gaseous RuF(CO)2, name: dicarbonylfluororuthenium by binary-encounter-Bethe (BEB) theory on G0W0 levels//ωB97X-D3(BJ) (remark: not checked against measurements) → total electron impact ionisation cross-section at 70 eV 12.3 Å², total electron impact ionisation cross-section at 100 eV 12.6 Å², total electron impact ionisation cross-section at 200 eV 10.8 Å², total electron impact ionisation cross-section at 500 eV 6.82 Å², total electron impact ionisation cross-section at 1000 eV 4.25 Å²
the reaction Si2Cl6* → SiCl2SiCl3* + Cl* on Si-terminated TaSi2(10-12) precovered with 15.7 F per nm², 1.53 nm² cell by harmonic transition-state theory on RPBE//rev-vdW-DF2 (remark: the layer has a lower arrangement that the search missed; the barrier may be far too high, as the path may not begin at the reactant's lowest pose; the surface itself rearranges; counts from the reactant's rearranged layer; the top may be too high, as its layer is in a higher form than the reactant's; the search may have missed a lower arrangement of the layer; may include a further rebuilding of the surface; no saddle was found on the path; may be too fast, as any rise to the separated fragments isn't counted) → log10(sr) at 300 °C, with sr the reactive sticking coefficient without blocking by the layer -29.2
B on Ti's site in amorphous TiB2, mean over sites by PBEsol on r2SCAN geometries (remark: not checked against measurements; a learned potential made the glass) → substitution energy relative to bulk B and bulk Ti 3.65 eV
Pd₂Si (space group #189), Cl trapped at a vacancy of Si, the lowest of the inequivalent Si sites, Cl next to 9 Pd by r²SCAN → Bader charge on Cl -0.48 e, Bader atomic volume of chlorine 16.6 Å³
reaction Mo(CH2CHCH2)Cp(CO)2* → Mo(CH2CHCH2)Cp(CO)* + CO* on Mo(110) precovered with 9.1 CO per nm², 1.75 nm² cell by harmonic transition-state theory on rev-vdW-DF2 (remark: this method missed its lab check on clean surfaces' barriers; any barrier to entering the layer is left out; may be too fast, as any rise to the separated fragments isn't counted) → log10(sr) at 300 °C, with sr the reactive sticking coefficient without blocking by the layer 0.0
amorphous In-Ga-O with In:Ga = 2:1, O atom (bonded to 4 In; 3.01 Å from the defect) at interstitial H (charge -1; as a hydroxyl; nearest metals Ga at 2.4 Å, In at 2.5 Å, In at 2.7 Å, In at 2.7 Å and In at 2.8 Å) by HSE06 on r2SCAN geometries (remark: such values missed their lab check; a learned potential made the glass; metals trap two of the electrons, and in HSE06 such forms are almost never as stable as charge +1) → ¹⁷O quadrupole coupling C_Q (eQV_zz/h) -2.10 MHz
CHC(CF₃)O* + O* → CC(CF₃)O* + OH* step on the (100) surface of Ir by harmonic transition-state theory on rev-vdW-DF2 (remark: this method missed its lab check on barriers) → common logarithm of the rate constant of the forward reaction in s⁻¹ per site, at 200 °C and unit coverages 6.7, common logarithm of the rate constant of the forward reaction in s⁻¹ per site, at 300 °C and unit coverages 7.7, common logarithm of the rate constant of the forward reaction in s⁻¹ per site, at 400 °C and unit coverages 8.5, log10 of the site-normalized backward rate constant in s⁻¹ at unit coverages, 300 °C 9.2
GaN, germanium dopant on a gallium site adjacent to an iron dopant on a gallium site, charge 0, spin 2, about C1 symmetry by HSE06 → total iron spin population 3.64 electrons, total gallium spin population 0.07 electrons, total germanium spin population 0.00 electrons, total nitrogen spin population 0.28 electrons
baddeleyite (ZrO₂), silicon dopant on a zirconium site adjacent to a lanthanum dopant on a zirconium site, charge 0, spin 1/2, about C1 symmetry, nucleus: O with 1 Si at 1.69 Å, 1 Zr at 2.20 Å and 1 La at 2.55 Å, 2.13 Å from the atom with the most spin by r2SCAN on HSE06 geometries (remark: a lower, rearranged state exists) → ¹⁷O quadrupole coupling constant 4.97 MHz, spin density integrated over the atom's Voronoi cell 0.262 electrons
Si-H bond cleavage of cluster Si(GeH₃)₃-H (SiGe model) by F⁻(aq) with NH₄⁺(aq), 3 further explicit waters, etchant at 1 mol/L, its parts already together, associative path by PBE0-D3(BJ)/SMD//B3LYP-D4 (remark: this method missed its lab check; the change with temperature is unreliable) → per-bond log10 TST rate (rate in s⁻¹) for 1 M preassociated etchant at T = 80 °C -3.5
ZnGaInO₄ (space group #10), nitrogen dopant on an oxygen site adjacent to a magnesium dopant on a zinc site, with its cations ordered, on the O site with 2 Ga + 2 Zn neighbours at a mean 1.99 Å, net spin 1 μB at charge +2 and 0 μB at charge +1, in a metastable form at charge +1 by DD-r2SCAN (remark: one charge is never the lowest (negative U); the pair isn't bound at some charges; such values missed their lab check) → full width at half maximum of the emission band at 0 K for hole capture at charge +1 0.54 eV
initially bare tetragonal SrTiO3(001), SrO-ended, after replacing 9.9 O per nm² by S, 1.21 nm² cell by r2SCAN+rVV10 (remark: the slab may be too thin; this coverage is unstable against its neighbours, or a lower structure was missed) → vacuum-referenced VBM of the slab's upper half -6.13 eV, lowest empty level of the top half of the slab, measured from vacuum -4.48 eV
normal Ga–O bond near the interface of SiO₂ with the polar faces of GaN, 0.0 Å into the GaN from interface 1, the Ga face, (0001), of GaN against SiO2, total charge 0, reaction: among the atoms of Ga-O + HF, a step that breaks Ga-O, Ga-F and O-H and forms Ga-F, Ga-O and O-H by RPBE (remark: one path at one site in one model; may include a change elsewhere in the stack; not checked against measurements) → initial-state energy relative to the isolated neutral site and gas-phase HF -0.37 eV, ΔEFS vs. neutral site + HF(g) -1.13 eV
bare (010) facet of β-phase Ga₂O₃, band of the antisymmetric C-H stretch of CH3 bonded to Si (4 modes per cell) at the reacting site after the step SiMe3(NMe2) → SiMe3* + NMe2*, 1.4 nm² cell by rev-vdW-DF2 (remark: such values missed their lab check in r2SCAN+rVV10; the product may have lower forms) → harmonic vibrational frequency (intensity-weighted average) 2999 1/cm
a single Au adatom at a B step (with a triangular microfacet) of Ru(0001) by PBEsol (remark: the same calculation in r2SCAN+rVV10 missed its lab check on barriers) → upper-terrace surface diffusion activation energy, hop mechanism 0.126 eV, diffusion barrier for hopping along the lower step edge 0.538 eV, downhill hopping barrier across the step, from the upper edge 0.424 eV, ΔEES for the hopping mechanism, ETS(descent) − ETS(terrace) 0.309 eV
gaseous ZnEt(SiMe3), name: ethyl(trimethylsilyl)zinc by G0W0@ωB97X-D3(BJ)//ωB97X-D3(BJ) (remark: not checked against measurements) → binding energy of the occupied level numbered 8 from the HOMO, degenerate sets counted once 14.3 eV, binding energy of the occupied level numbered 9 from the HOMO, degenerate sets counted once 14.7 eV, binding energy of the occupied level numbered 10 from the HOMO, degenerate sets counted once 15.2 eV, binding energy of the occupied level numbered 11 from the HOMO, degenerate sets counted once 16.3 eV, binding energy of the occupied level numbered 12 from the HOMO, degenerate sets counted once 16.4 eV, binding energy of the occupied level numbered 13 from the HOMO, degenerate sets counted once 19.6 eV
bare GaAs (110) substrate, C atom (bonded to 3 H and N; one of 2 alike) of intact adsorbed HNMe2, coverage 0.74 per nm² by r2SCAN+rVV10 → length of the C–H bond 1.09 Å, length of the C–N bond 1.48 Å, height h above the top non-H atom of the adsorbate-free slab 2.1 Å
layer-ordered wurtzite AlN with dopants filling adjoining basal planes in succession (Mg on 25% and Zr on 25% of all cation sites), stress-free, Al24Mg12Zr12N48 cell, lowest unconstrained path found for polarization reversal in 48 formula units by r2SCAN+rVV10 (remark: not checked against measurements; its saddle is one of uniform reversal) → switching barrier Eb 51.1 meV per formula unit
wurtzite ZnO, clean (101̄0) surface, ordered monolayer of the carboxylic acid C13H23F3O2 (R-COOH → RCOO* + H*, R = 12,12,12-trifluorododecyl, H* on a surface anion), 3.98 molecules per nm², 2 per cell by r2SCAN+rVV10 on rev-vdW-DF2 geometries (remark: not checked against measurements) → ΔE_rxn per molecule (vs uncoated surface + gas, negative if favourable) -3.24 eV
the reaction BCl3* → BCl2* + Cl* on Rh(100) by rev-vdW-DF2 (remark: not checked against measurements) → surface reaction energy ΔE, each adsorbate in its own cell -1.01 eV
[WO₂(C₆H₄O₂)₂]²⁻ in aqueous solution, distorted octahedral, singlet, ligand bound by 4 phenolic O; ligand, in any protonation state: catecholate by ωB97M-V/SMD//B3LYP-D4 with no outer waters → IAO partial charge of W 2.02 e, mean intrinsic atomic orbital charge per catecholate ligand -1.20 e, avg. O(oxo) IAO charge -0.81 e
AlGa₇As₈ (space group #216), interstitial zinc, an ordered alloy by r²SCAN → Q_Bader(Zn), q = +2 0.65 e, Q_Bader(Zn), q = +1 0.35 e
Ru at the coherent Cu(111)/bilayer h-BN interface, one solute atom per 0.66 nm², matched at 1:1 surface cells, rotated by 0°, BN strained by 0.7% and 0.7% by r2SCAN+rVV10 (remark: not checked against measurements; an idealized interface, with no sites tried inside the BN) → solute binding energy at the most stable site relative to a substitutional site in bulk Cu, negative if bound 0.15 eV
perovskite SrHfO₃ with 2 Gd substituting for Sr and 1 Sr vacancy per 8 formula units, lowest arrangement found, stress-free, space group Pm, pseudocubic axes a ≤ b ≤ c by PBEsol (remark: not checked against measurements) → lattice constant a 4.017 Å, cell length b 4.041 Å, lattice constant c 4.051 Å, V per formula unit 65.75 Å³, average bond angle at anions shared by neighboring octahedra 152.7 °, maximum deviation of the cell angles from 90° 1.0 °